DFT results

Crystal  Symmetry  Functional  Mean density of states in a window of roughly ±0.4 eV centred on E_F [states/eV per atom]
Hf₃N  R3̄c  r2SCAN  0.597